Computed values

γ''-NbNi3 in I4/mmm, +1% uniaxial strain along [110], other dimensions held
functional: r2SCAN meta-GGA
lowest Γ-point phonon frequency excluding acoustic modes (imaginary reported as negative): 178.8 1/cm